First-principles data

With PBEsol, we obtain for cubic CsK₃AuCl₃ (cesium potassium gold chloride) (space group #221) (+1.5% (111) biaxial strain) (remark: without LO-TO splitting) a highest phonon wavenumber at q = 0 (without LO–TO splitting) of 152 1/cm.
Calculations on rhombohedral Zn₆HgSe₃Te₄ (space group #160) (using the Cd₆HgSe₃Te₄ cell parameters) with PBEsol (remark: without LO-TO splitting) yield a highest phonon wavenumber at q = 0 (without LO–TO splitting) of 185 1/cm.
With PET-MAD-S 1.6+D3(BJ) (machine-learned potential), we obtain for cubic Ca₂AgSb (calcium silver antimonide) (space group #225) (remark: without LO-TO splitting) a highest phonon wavenumber at q = 0 (without LO–TO splitting) of 179 1/cm.
Calculations on TaNb2V2Mo (space group Cmmm) with HSE06 (remark: without LO-TO splitting) yield a highest phonon wavenumber at q = 0 (without LO–TO splitting) of 252 1/cm.